First-principles data

Formula; Symmetry; Case; Method; Remark; Result
Ru(C6H6) + PH3 → RuH(C6H6)(PH2) (gas phase, oxidative addition); -; -; ωB97X-V; -; Hirshfeld charge of Ru in the first reactant 0.20 e
amorphous HfO2 with 6.7 OH groups/nm²; -; "Ta atom (in C8H24N4Ta; bonded to 4 N, and to 2 O of the surface) of the adsorbed product of the step O-H* + Ta(NMe2)5 → O-Ta(NMe2)4* + HNMe2, coverage 0.84 per nm²"; HSE06 ΔSCF on r2SCAN+rVV10 geometries; "not checked against measurements; one small patch, and a learned potential made the glass; the product may have lower forms; less sure for a transition metal in a compound"; Ta 4f7/2 BE shift referenced to Ta bonded to 5 N in the free pentakis(dimethylamino)tantalum molecule 0.49 eV
α-aluminum oxide; -; Sc on the Al site (Sc_Al), charge -1, spin 1/2, about C1 symmetry, nucleus: Sc with 6 O at 2.04 to 2.19 Å, part of the defect and with the most spin; HSE06; -; "Voronoi atomic spin population ρ 0.729 electrons; s contribution to the site's PAW-sphere spin magnetisation 0.012 electrons; integrated p spin density inside the atomic PAW sphere 0.012 electrons; d-projected spin magnetization within the atom's PAW sphere 0.710 electrons"
gaseous Fe(CO)3(PF3); -; name: tricarbonyl(trifluorophosphine)iron; ωB97M-V//ωB97X-D3(BJ); a ground state's spin is unsure; "E(cation//cation) − E(cation//neutral) -0.97 eV; ΔE for anion relaxation from the neutral equilibrium structure -0.67 eV"
intermediate of the gas-phase ligand exchange Ru(Me-amd)2(CO)2 + AlCl3 → Ru(Me-amd)Cl(CO)2 + Al(Me-amd)Cl2; -; "singlet, with both the old and the new bonds; Me-amd: N,N'-dimethylacetamidinate"; ωB97M-V//ωB97X-D3(BJ); not checked against measurements; ΔH(298 K) relative to separated reactants -194.9 kJ/mol
bixbyite yttria; -; pair made of Hf on the Y site and Hf on the Y site (Hf_Y–Hf_Y), charge -1, spin 1/2, on the Y site with 6 O at a mean 2.28 Å and the Y site with 6 O at a mean 2.28 Å, about C1 symmetry, nucleus: Y with 6 O at 2.28 to 2.36 Å, 3.84 Å from the atom with the most spin; r2SCAN on HSE06 geometries; "hardly checked against measurements for such a metal; the orbital term is left out, and may be large; the isotropic part lacks core polarization"; "A_iso(⁸⁹Y) -25.6 MHz; ⁸⁹Y uniaxial hyperfine constant (A∥ − a_iso)/2 -1.60 MHz"
product complex of the gas-phase protolysis Ta((CH3)3CN)(N(CH3)2)3 + (CH3)2NNH2 → Ta(CH3N(CH3)NH)((CH3)3CN)(N(CH3)2)2 + HN(CH3)2; -; singlet; ωB97X-D3(BJ); -; "r_Ta–N (bond cleaved in the reaction) 2.35 angstrom; Ta-N MBO (bond broken on reaction) 0.40; r_H–N (bond cleaved in the reaction) 2.29 angstrom; H-N MBO (bond broken on reaction) 0.00; Ta–N separation for the bond created by the reaction 2.11 angstrom; MBO of the Ta–N bond that forms in the reaction 0.92"
monoclinic zirconium dioxide; -; pair made of Cl on the O site and Ta on the Zr site (Cl_O–Ta_Zr), charge +1, spin 1/2, on the O site with 3 Zr at a mean 2.09 Å, about C1 symmetry, nucleus: O with 2 Zr at 2.08 to 2.11 Å and 1 Ta at 2.10 Å, 2.1 Å from the atom with the most spin; r2SCAN on HSE06 geometries; in a test radical the isotropic part was over 25% off the all-electron value; "a_iso(¹⁷O) -1.74 MHz; anisotropic part b of the ¹⁷O hyperfine interaction (A∥ = a_iso + 2b) -4.21 MHz"
the reaction CH2CHCH2* → CH2CCH2* + H* on Si-terminated NiSi2(111) precovered with 15.6 Ni per nm²; -; 1.15 nm² cell; RPBE//rev-vdW-DF2; not checked against measurements; Δ_rE for separately adsorbed species 1.00 eV
amorphous GaZnO_x (Ga/Zn = 2/1); -; "O atom (bonded to 2 Ga and 1 Zn; 2.98 Å from the defect) at an O vacancy holding one H (charge +1; as H on metal; the missing O was bonded to 3 Ga; nearest metals Ga at 1.7 Å, Ga at 2.1 Å, Ga at 3.0 Å, Ga at 3.0 Å and Zn at 3.1 Å)"; r2SCAN; "not checked against measurements; a learned potential made the glass; without the cell's charged background, about 0.2 eV higher per unit of positive charge; with the core hole its sign may differ"; "O 1s binding energy shift in the initial-state approximation, relative to the O mean in the pristine film 0.34 eV; initial-state oxygen 1s core-electron binding energy minus that of the same atom without the defect -0.12 eV"
reaction of 5 Mo(CO)6 with 3 SiH4, both gaseous, to give solid Mo5Si3 plus 30 CO and 6 H2 in the gas phase; -; -; ωB97M(2) with measured sublimation enthalpies and rev-vdW-DF2's formation energy of the solid; the same calculation in ωB97M-V missed its lab check; ΔH_rxn(298 K) 11.61 eV
chlorine incorporated in place of oxygen in the amorphous In2O3 network; -; at an O site originally bonded to In at 2.10 Å, In at 2.18 Å, In at 2.21 Å, In at 2.22 Å; HISS; "a learned potential made the glass; not checked against measurements; one site in one model; includes a lasting rearrangement of the glass"; V_O filling energy per ½Cl2 (charge +2 vacant, +1 occupied, ε_F at the CBM, negative if energy is released) -1.74 eV
solid Ce(C13H32N3Si2)(hmds)2 (C13H32N3Si2 has SMILES CC(C)N=C([N-]C(C)C)N([Si](C)(C)C)[Si](C)(C)C); -; molecular crystal, space group P21/c, 4 formula units per primitive cell; r2SCAN-D4//rev-vdW-DF2; the same calculation in rev-vdW-DF2 missed its lab check on differences between like compounds; "vibrationless sublimation energy Δ_subE at 0 K 140.9 kJ/mol; heat of sublimation at 298 K (approximated as static energy − 2RT) 135.9 kJ/mol; D4 London dispersion contribution to the sublimation energy (no vibrations) 114.6 kJ/mol"
SiMe3(NMe2) adsorbed on bare rutile GeO2(110); -; coverage 0.93 per nm², intact; rev-vdW-DF2//r2SCAN+rVV10; "not checked against measurements; depends on the slab's thickness; at best metastable, as a reacted form is lower in r2SCAN+rVV10"; adsorption energy, negative when adsorption is favourable -1.07 eV
atomic N adsorbed on Rh(111) precovered with 1.9 acac per nm²; -; 1.57 nm² cell, acac: acetylacetonate; RPBE//rev-vdW-DF2; "the same calculation in rev-vdW-DF2 missed its lab check on clean surfaces; the clean surface's cell may differ in width"; change in adsorbate binding energy from the clean surface (positive = weakened, negative = strengthened) 0.05 eV
heavily doped InP (F-43m) with 1.56% substitution of P by Sn ([Sn] = 3.1×10²⁰ cm⁻³); -; periodic array of neutral dopants, at the undoped r2SCAN+rVV10 lattice, no spin-orbit coupling; TASK on r2SCAN geometries; not checked against measurements; computed host bandgap before doping 1.814 eV
SrF2; Fm-3m; fluorite-type structure, in tension along [100], other stresses relaxed; PBEsol; past the first instability in r2SCAN; "true tensile stress at 32.5% strain 29.3 GPa; true tensile stress at 35% strain 30.6 GPa; true tensile stress at 37.5% strain 31.7 GPa; true tensile stress at 40% strain 32.4 GPa; true tensile stress at 42.5% strain 33.0 GPa; true tensile stress at 45% strain 33.6 GPa"
H-covered AlN(000-1); -; reaction GaCH3(g) + H* → GaH(CH3)* (insertion in a surface bond) at a surface N atom, H on three top atoms in four, 1.00 nm² cell; RPBE//r2SCAN+rVV10; not checked against measurements; "activation energy with respect to the adsorbed reactant 1.05 eV; TS energy vs. separated reactants 0.62 eV; activation energy for the back reaction 1.23 eV"
the aqueous oxidation of the Ge-Ge bond of GeH3-GeH3 (a cluster model of germanium) by H2O2 with HF; -; 3 further explicit waters, etchant at 1 mol/L, its parts already together, one-step oxidation; PBE0-D3(BJ)/SMD//B3LYP-D4; this method missed its lab check; "complexation free energy at 25 °C (reactant complex minus separated reactants) 21.5 kJ/mol; Gibbs energy of the transition state relative to the separated reactants (2 Ge-O bonds form, Ge-Ge breaks, O-O breaks and H transfer, 25 °C) 145.9 kJ/mol; ΔG(separated reactants → product complex) at 25 °C -327.6 kJ/mol"
Si(SiH3)2F-SiH3 + H2O2 + F⁻ in water, oxidation at the Si-Si bond (cluster model of silicon); -; 3 further explicit waters, etchant at 1 mol/L, its parts already together, multistep oxidation; r2SCAN-D4/SMD//B3LYP-D4; this method missed its lab check; "Gibbs free energy barrier at 25 °C (largest rise from the reactants or any preceding minimum) 22.3 kJ/mol; common logarithm of the transition-state theory (TST) rate per bond per second with 1 molar pre-associated etchant at 25 °C 8.9"
V_N near the Si3N4/Al0.25Ga0.75N interface on the polar faces of Al0.25Ga0.75N; -; 1.4 Å into the Al0.25Ga0.75N from interface 1, the metal face, (0001), of Al0.25Ga0.75N against Si3N4, at a site bonded to 4 Ga, Fermi level at the VBM of Al0.25Ga0.75N, against N2 molecules; HSE06; "one site in one model; not checked against measurements"; "defect formation energy in charge state +3 -0.69 eV; defect formation energy in charge state +2 0.05 eV; defect formation energy in charge state +1 0.61 eV; defect formation energy in charge state 0 3.87 eV; defect formation energy in charge state -1 7.35 eV"
fluorinated β-Ga2O3(010), with 11.6 F per nm²; -; ligand transfer F* + Ga(NMe2)3 → NMe2* + GaF(NMe2)2, which hands NMe2 to a top Ga atom (originally bonded to 3 F and 2 O), 1.37 nm² cell; rev-vdW-DF2//r2SCAN+rVV10; "r2SCAN+rVV10 missed its lab check on barriers; a higher saddle may lie on the way; the surface is metastable, as it has a lower form"; "reaction barrier with respect to the adsorbed reactant 1.43 eV; E_TS relative to the separated reactants -1.93 eV; reverse reaction barrier with the products still adsorbed 1.33 eV; effective barrier including desorption, defined as the largest rise from any state to a later state 2.11 eV"
the reaction CHC(O)CO* → CHCO* + CO* on Ir(100); -; -; optB88-vdW//rev-vdW-DF2; the same calculation in rev-vdW-DF2 missed its lab check; E_a from the adsorbed reactant 0.09 eV
OH-terminated α-cristobalite SiO2(101) with 4.9 OH nm⁻² as single silanols; -; "reaction O-AlMeCl* + NH3 → O-AlMe(NH2)* + HCl (co-reactant's ligand exchange; following O-H* + AlMe2Cl → O-AlMeCl* + CH4; the grafted Al is bonded to one O and one OH of the surface), 1.63 nm² cell"; r2SCAN+rVV10; -; "vacuum-referenced highest occupied level of the unreacted slab -7.32 eV; E_LUMO − E_vac of the slab before reaction -1.82 eV"